DFT results

[a collision-limit estimate on r2SCAN-D4//PBE0-D3(BJ)] the gas-phase reaction V(OiPr)4 → V(OiPr)3 + OiPr (remark: not checked against measurements): upper bound on log10(k∞/s⁻¹) at 200 °C = -19.5, upper bound on log10(k∞/s⁻¹) at 300 °C = -12.4, upper bound on log10(k∞/s⁻¹) at 400 °C = -7.4
[a collision-limit estimate on r2SCAN-D4//PBE0-D3(BJ)] gas-phase reaction IrCl(cod) → Ir(cod) + Cl, cod: 1,5-cyclooctadiene (remark: not checked against measurements): upper bound on log10(k∞/s⁻¹) at 200 °C = -33.6, upper bound on log10(k∞/s⁻¹) at 300 °C = -24.8, upper bound on log10(k∞/s⁻¹) at 400 °C = -18.5
[a collision-limit estimate on CCSD(T)//PBE0-D3(BJ)] the gas-phase reaction Si(NMe2)3(NSi2H6) → Si(NMe2)3 + NSi2H6, NSi2H6: disilylamido (remark: not checked against measurements): upper bound on log10(k∞/s⁻¹) at 200 °C = -34.4, upper bound on log10(k∞/s⁻¹) at 300 °C = -24.7, upper bound on log10(k∞/s⁻¹) at 400 °C = -17.9
[a collision-limit estimate on PBE0-D3(BJ)] gas-phase reaction Ti(NMe2)2(OiPr)2 → Ti(NMe2)2(OiPr) + OiPr (remark: not checked against measurements): upper bound on log10(k∞/s⁻¹) at 200 °C = -25.2, upper bound on log10(k∞/s⁻¹) at 300 °C = -17.1, upper bound on log10(k∞/s⁻¹) at 400 °C = -11.5
[a collision-limit estimate on ωB97M-V//PBE0-D3(BJ)] the gas-phase reaction BMe2(NSi2H6) → BMe2 + NSi2H6, NSi2H6: disilylamido (remark: not checked against measurements): upper bound on log10(k∞/s⁻¹) at 200 °C = -42.0, upper bound on log10(k∞/s⁻¹) at 300 °C = -31.1, upper bound on log10(k∞/s⁻¹) at 400 °C = -23.5
[a collision-limit estimate on ωB97M-V//PBE0-D3(BJ)] gas-phase reaction [ZnHI]2 → 2 ZnHI (remark: not checked against measurements): upper bound on log10(k∞/s⁻¹) at 200 °C = 9.7, upper bound on log10(k∞/s⁻¹) at 300 °C = 10.9, upper bound on log10(k∞/s⁻¹) at 400 °C = 11.8
[a collision-limit estimate on ωB97M-V//PBE0-D3(BJ)] the gas-phase reaction Co(CO)2(NO)(CNMe) → Co(CO)2(NO) + CNMe, CNMe: methyl isocyanide (remark: not checked against measurements; the functionals disagree widely; spin-contaminated): upper bound on log10(k∞/s⁻¹) at 200 °C = 3.2, upper bound on log10(k∞/s⁻¹) at 300 °C = 5.8, upper bound on log10(k∞/s⁻¹) at 400 °C = 7.7
[a collision-limit estimate on r2SCAN-D4//PBE0-D3(BJ)] gas-phase reaction Bi(NMe2) → Bi + NMe2 (remark: not checked against measurements; a ground state's spin is unsure): upper bound on log10(k∞/s⁻¹) at 200 °C = 1.5, upper bound on log10(k∞/s⁻¹) at 300 °C = 4.0, upper bound on log10(k∞/s⁻¹) at 400 °C = 5.7
[a collision-limit estimate on ωB97M-V//PBE0-D3(BJ)] gas-phase reaction IrCp(CO)(OH2) → IrCp(OH2) + CO (remark: not checked against measurements): upper bound on log10(k∞/s⁻¹) at 200 °C = -9.5, upper bound on log10(k∞/s⁻¹) at 300 °C = -4.5, upper bound on log10(k∞/s⁻¹) at 400 °C = -1.1
[a collision-limit estimate on ωB97M(2)//PBE0-D3(BJ)] gas-phase reaction YCl2(NMe2) → YCl2 + NMe2 (remark: not checked against measurements): upper bound on log10(k∞/s⁻¹) at 200 °C = -21.0, upper bound on log10(k∞/s⁻¹) at 300 °C = -14.0, upper bound on log10(k∞/s⁻¹) at 400 °C = -9.0
[a collision-limit estimate on PBE0-D3(BJ)] the gas-phase reaction V(OSiMe3)4 → V(OSiMe3)3 + OSiMe3 (remark: not checked against measurements): upper bound on log10(k∞/s⁻¹) at 200 °C = -22.1, upper bound on log10(k∞/s⁻¹) at 300 °C = -14.5, upper bound on log10(k∞/s⁻¹) at 400 °C = -9.1
[a collision-limit estimate on r2SCAN-D4//PBE0-D3(BJ)] gas-phase reaction Te(OMe)2 → Te(OMe) + OMe (remark: not checked against measurements): upper bound on log10(k∞/s⁻¹) at 200 °C = -4.9, upper bound on log10(k∞/s⁻¹) at 300 °C = -0.8, upper bound on log10(k∞/s⁻¹) at 400 °C = 2.1